When WV2 (Fd-3m) is calculated with r2SCAN, the density is 11.25 g cm⁻³, the mean NN distance is 2.603 Å, the unit-cell parameter a is 6.961 Å and the mean distance between the vanadium site and the 6 closest atoms is 2.461 Å.
We ran PBEsol on BaLaZn2Sn2 (P-3m1) and found that its density is 6.404 g cm⁻³, its mean NN distance is 2.908 Å, its unit-cell parameter a is 4.568 Å, its unit-cell parameter c is 9.245 Å and its mean distance between the lanthanum site and the 12 closest atoms is 3.317 Å.